amorphous HfO2 with 6.7 OH per nm², reaction [C3H7O]* + HfCl4 → Cl* + [C3H7O]HfCl3 at a full inhibitor layer of isopropanol (bound by iPrOH + OH* → C3H7O* + H2O; 5.0 per nm²), 1.19 nm² cell, gas at 10 Pa by transition-state theory on HSE06-D3(BJ)//r²SCAN+rVV10 (remark: not checked against measurements; one patch of a glass that a learned potential made; other bonds change too; with estimated vibrations) -> 250 °C desorption rate constant of the gaseous product, as log10(k/s⁻¹) 12.2
amorphous SiO2 surface bearing 4.1 OH groups per nm², reaction O-H* + Ru(EtCp)2 → O-Ru(EtCp)* + EtCpH (Ru(EtCp)2 = bis(ethylcyclopentadienyl)ruthenium) at a full inhibitor layer of 2,2,6,6-tetramethyl-3,5-heptanedione (enol) (bound by Hthd + OH* → C11H19O2* + H2O; 1.4 per nm²), 1.45 nm² cell, gas at 10 Pa by transition-state theory on optB88-vdW//r²SCAN+rVV10 (remark: not checked against measurements; one patch of a glass that a learned potential made; the reference layer relaxed to a lower form; the slab has a lower form; with estimated vibrations) -> 250 °C desorption rate constant of the gaseous product, as log10(k/s⁻¹) 7.7, log10 of the reactive sticking probability at 250 °C -26.7